First-principles data

| Compound | Space group | System | Theory | Remark | Result |
|---|---|---|---|---|---|
| amorphous oxide with a metal composition of In:Ga:Zn = 3:1:1 | - | In atom (bonded to 5 O; 3.04 Å from the defect) at interstitial H (charge +1; as a hydroxyl; nearest metals In at 2.6 Å, Ga at 2.7 Å, In at 2.7 Å, In at 2.8 Å and In at 2.8 Å) | HSE06 on r2SCAN geometries | such values missed their lab check, which had only other elements; a learned potential made the glass | indium-115 quadrupolar coupling C_Q 180 MHz |
| superlattice of alternating (001) layers of perovskite BaTiO3 and BaSnO3 | - | 3 and 1 cation planes in turn, stress-free, space group Amm2, pseudocubic axes a ≤ b | r2SCAN+rVV10 | not checked against measurements | lattice constant a 4.067 Å; lattice parameter b 4.067 Å; lattice constant c 3.989 Å; volume per formula unit 65.97 Å3; mean interoctahedral B–X–B bond angle 173.5 degrees; max. cell-angle deviation from 90° 0.3 degrees |
| ScAl | Pm-3m | Ni migration by the vacancy mechanism, on Sc's site, paired with a vacancy of Sc | r2SCAN | this method missed its lab check; the whole cell distorts, so it may depend on the cell's size; may not be converged with the cell's size; an upper bound | diffusion activation energy at constant vacancy concentration 1.73 eV |
| substrate-free HfO2 film 6 cation layers thick, cut parallel to the (010) plane of the non-polar Pbcn crystal | - | hkl in the 4.9 × 5.7 × 5.2 Å cell setting, 2 H2O/25 Å² adsorbed on each face | r2SCAN on r2SCAN+rVV10 geometries | not checked against measurements | energy of the parent bulk crystal relative to the bulk monoclinic (P21/c) phase 92.7 meV per cation |
| Ti(C2H8O7P2)(OH)2(H2O)2²⁺ (aq) | - | octahedral, singlet, ligand bound by 2 phosphoryl O, protonated at alcohol O and phosphoryl O ×4; ligand, in any protonation state: 1-hydroxyethane-1,1-diphosphonate | B3LYP-D4/C-PCM with no outer waters | - | highest harmonic frequency 3806 1/cm |
| isolated W adatom on Ta(110) whose top layer contains Au at a fraction of 1/4 | - | - | r2SCAN+rVV10 | the added element's arrangement is assumed | nearest-neighbor Ta distance at the lowest-energy site 2.46 Å; Δz from the clean surface's topmost atom, at the most stable binding site 1.44 Å; QTAIM (Bader) charge at the minimum-energy site -0.38 e; size of the adatom's Hirshfeld spin moment at its lowest-energy binding site 0.00 Bohr magnetons |
| Ti | #194 | point defect S_{i}, in equilibrium with H2S and H2 at 1 bar each, compound phases excluded | RPBE on rescaled r2SCAN geometries | not checked against measurements; beyond the dilute limit, so only a formal value | log10 of the sulfur solubility (atoms per host atom) at 100 °C 15.3; log10 of the sulfur solubility (atoms per host atom) at 400 °C 7.2; log10 of the sulfur solubility (atoms per host atom) at 800 °C 3.6 |
| nitrided SiO2/Si(001) | - | N atom (bonded to 3 Si at 1.73 to 1.75 Å; 2.7 Å from the defect's centre; 0.3 Å into the amorphous SiO2 from the interface) at a regular Si-Si bond with added O (charge 0; 1.1 Å into the Si from the interface) in a stack | r2SCAN ΔSCF on HSE06 geometries | atoms' shifts narrowly missed their lab check; one small model of the interface | N 1s BE (vs. Si VBM, calibrated to one measured peak) 397.33 eV |
| zinc-blende ZnTe | - | point defect Pd_{i} | r2SCAN+rVV10 with HSE06 band edges | a lower state may be missing; such peaks were too low in GaN | photoluminescence peak energy for radiative recombination of a conduction-band electron with the defect in charge state +1 1.95 eV |
| Pb-doped Ge (Fd-3m, 3.4×10²⁰ cm⁻³, 0.781 at.% substitutional Pb) | - | non-SOC calculation, ordered array of neutral impurities, host at its undoped r2SCAN lattice constants, conduction band edge defined at L | HSE06 on r2SCAN geometries | not checked against measurements | root-mean-square matrix element for electron scattering by dopants, multiplied by the cell volume, at wavevector transfer 0.96 Å⁻¹ and 0.02 eV from the band edge 41 eV Å³ |
| 4H-SiC | - | Sc_{Si}-v_{Si} associate, hk configuration on Si sites, total magnetic moment 3 μ_B for q = -2 and 2 μ_B for q = -3 | DD-r2SCAN | the same atoms are lower as another defect; the spin is unsure; the pair isn't bound at some charges; such values missed their lab check | vertical PL energy, conduction band electron captured by the defect at q = -2 0.28 eV; vertical photoionization energy for electron emission from charge state -3 1.06 eV; vertical photoluminescence energy for hole capture at charge -3 2.44 eV; vertical excitation energy from the VBM to the defect level, initial charge state -2 3.22 eV |
| P_Al at the coincidence-site-lattice interface between Al-terminated θ-CuAl2(001) and Ta-terminated WC-type TaN(0001) | - | interfacial solute density of one atom per 1.08 nm², 3:15 surface cells in coincidence at 15°, TaN side strained by 0.1% and -3.7% | RPBE | the same calculation in r2SCAN missed its lab check; an idealized interface, with no sites tried inside the TaN; may depend strongly on the coverage; the conductor would break within itself first; the fracture surfaces are metastable | ΔW_sep per solute atom (Rice-Wang), solute on the CuAl2 fracture surface, negative for embrittlement -1.07 eV |